Task: estimate the RPBE result for NiAl (CsCl prototype), Σ3 (112)[1-10] symmetric tilt grain boundary, Cl on Ni site (one solute per 0.80 nm² of boundary area) (remark: not checked against measurements).
Answer: solute binding energy at the most stable site relative to a substitutional site in bulk NiAl, negative if bound -0.53 eV